Simulation summary

formula & space group & system & method & remark & defect formation energy [eV] \\
\hline
LaRhSn₃ & I4mm, no. 107 & neutral interstitial B atom, pure-element reservoirs, 25-atom supercell & optB88-vdW & doubtful: it includes the strain energy of another functional's geometry & 2.01 \\